With LDA on PBEsol geometries, we obtain for tin atoms randomly occupying molybdenum lattice sites in molybdenum (Im-3m, #229) (12.0 defects per 100 lattice sites) an electronic density of states at the Fermi energy, N(E_F) of 0.60 states/(eV atom).
With r2SCAN on PBEsol geometries, we obtain for Ru35Nb65 in the amorphous state (amorphized by a melt-quench cycle) (remark: not fully relaxed; a learned potential made the glass) a Fermi-level density of states of 0.88 states/(eV atom).
Calculations on an isolated [10-10] wire in vacuum, 1.19 nm in diameter, of cobalt (P6_3/mmc, #194) (46 atoms/cell) with r2SCAN on rescaled PBEsol geometries (remark: a lower magnetic state may have been missed) yield an electronic density of states at the Fermi energy, N(E_F) of 0.774 states/(eV atom).
With DFT (PBEsol), we obtain for cobalt atoms randomly occupying nickel lattice sites in nickel monosilicide (Pnma, #62) (defect-to-lattice-site ratio 3.1:100, corresponding to 6% of the nickel positions) an electronic density of states at the Fermi energy, N(E_F) of 0.27 states/(eV atom).
Calculations on tantalum atoms randomly occupying aluminum lattice sites in copper dialuminide (I4/mcm, #140) (defect-to-lattice-site ratio 6.2:100, corresponding to 9% of the aluminum positions) with r2SCAN on PBEsol geometries yield an electronic density of states at the Fermi energy, N(E_F) of 0.35 states/(eV atom).
Calculations on an isolated [2-1-10] wire in vacuum, 1.18 nm in diameter, of tantalum disilicide (P6_222, #180) (36 atoms per unit cell, composition Ta12Si24) with DFT (r2SCAN) (remark: partly reconstructed from the ideal cut; magnetic here, unlike the bulk, perhaps spuriously) yield an electronic density of states at the Fermi energy, N(E_F) of 0.336 states/(eV atom).
With RPBE on rescaled r2SCAN geometries, we obtain for an unsupported 3.99-nm-thick nanosheet with (110) faces, made of niobium metal (Im-3m, #229) (17-layer slab) (remark: a lower magnetic state may have been missed) an electronic density of states at the Fermi energy, N(E_F) of 1.49 states/(eV atom).
Calculations on zirconium atoms randomly occupying aluminum lattice sites in ruthenium aluminide (Pm-3m, #221) (defect-to-lattice-site ratio 2.8:100, corresponding to 6% of the aluminum positions) with DFT (PBEsol) yield an electronic density of states at the Fermi energy, N(E_F) of 0.81 states/(eV atom).
Calculations on zinc atoms randomly occupying copper lattice sites in copper (Fm-3m, #225) (25.0 defects per 100 lattice sites) with LDA on PBEsol geometries yield an electronic density of states at the Fermi energy, N(E_F) of 0.30 states/(eV atom).
With LDA on PBEsol geometries, we obtain for titanium atoms randomly occupying aluminum lattice sites in nickel monoaluminide (Pm-3m, #221) (defect-to-lattice-site ratio 11.8:100, corresponding to 24% of the aluminum positions) an electronic density of states at the Fermi energy, N(E_F) of 0.50 states/(eV atom).
Calculations on amorphous Ru30Si45O25 (melt-quenched) with r2SCAN on PBEsol geometries (remark: its elements have begun to separate, so it may depend on the cell's size; a learned potential made the glass) yield a Fermi-level density of states of 0.25 states/(eV atom).
Calculations on bromine atoms randomly occupying iridium lattice sites in iridium (Fm-3m, #225) (5.8 defects per 100 lattice sites) with LDA on PBEsol geometries yield an electronic density of states at the Fermi energy, N(E_F) of 0.93 states/(eV atom).
With LDA on PBEsol geometries, we obtain for vacancies created by randomly removing Si atoms in iron disilicide (P4/mmm, #123) (6.2 per 100 lattice sites, i.e. 9% of the Si sublattice, ferromagnetic initialization) (remark: not fully relaxed) an electronic density of states at the Fermi energy, N(E_F) of 0.36 states/(eV atom).
With PBEsol on rescaled r2SCAN geometries, we obtain for an unsupported 0.8-nm-thick nanosheet with (10-10) faces, made of Pt2Al3 (P-3m1, #164) (7-atomic-layer slab with two Al-terminated surfaces) an electronic density of states at the Fermi energy, N(E_F) of 0.133 states/(eV atom).
With DFT (PBEsol), we obtain for vacancies created by randomly removing Al atoms in Al3Y (P6_3/mmc, #194) (defect-to-lattice-site ratio 6.2:100, corresponding to 8% of the aluminum positions) an electronic density of states at the Fermi energy, N(E_F) of 0.43 states/(eV atom).
With RPBE on rescaled r2SCAN geometries, we obtain for a free-standing 2.41 nm diameter [111] nanowire of Al (Fm-3m) (199 atoms per repeat) an electronic density of states at the Fermi energy, N(E_F) of 0.427 states/(eV atom).
Calculations on Ru36Mo24N40 in the amorphous state (amorphized by a melt-quench cycle) with LDA on PBEsol geometries (remark: some light atoms bonded to each other; not fully relaxed; a learned potential made the glass) yield a Fermi-level density of states of 0.59 states/(eV atom).
Calculations on an unsupported 1.17-nm-thick nanosheet with (001) faces, made of molybdenum disilicide (I4/mmm, #139) (9 atomic layers thick, terminated on each side by Si 1.29 Å above the next Mo plane before relaxation, ordered top-side N adsorption at 9.7×10¹⁴ atoms/cm²) with PBEsol on rescaled r2SCAN geometries yield a density of states at the Fermi energy per conductor atom of 0.386 states/(eV atom).
Calculations on an unsupported 0.41-nm-thick nanosheet with (112) faces, made of diplatinum silicide (I4/mmm, #139) (2-layer slab) with PBEsol + non-self-consistent spin-orbit coupling on rescaled r2SCAN geometries yield an electronic density of states at the Fermi energy, N(E_F) of 0.429 states/(eV atom).
With DFT (PBEsol), we obtain for titanium atoms randomly occupying tungsten lattice sites in tungsten carbide (P-6m2, #187) (defect-to-lattice-site ratio 11.8:100, corresponding to 24% of the tungsten positions) an electronic density of states at the Fermi energy, N(E_F) of 0.52 states/(eV atom).
With RPBE on rescaled r2SCAN geometries, we obtain for an unsupported 1.99-nm-thick nanosheet with (001) faces, made of Al3Hf (I4/mmm, #139) (D0_22, 9-layer slab with Al termination on both sides) an electronic density of states at the Fermi energy, N(E_F) of 0.420 states/(eV atom).
Calculations on Rh35Ta65 in the amorphous state (amorphized by a melt-quench cycle) with r2SCAN on PBEsol geometries (remark: a learned potential made the glass) yield a Fermi-level density of states of 0.78 states/(eV atom).
Calculations on antimony atoms randomly occupying ruthenium lattice sites in ruthenium metal (P6_3/mmc, #194) (3.1 defects per 100 lattice sites) with DFT (PBEsol) yield an electronic density of states at the Fermi energy, N(E_F) of 0.80 states/(eV atom).
Calculations on an unsupported 1.9-nm-thick nanosheet with (10-10) faces, made of Pd2Al3 (P-3m1, #164) (16-atomic-layer slab with two Al-terminated surfaces) with RPBE on rescaled r2SCAN geometries yield an electronic density of states at the Fermi energy, N(E_F) of 0.244 states/(eV atom).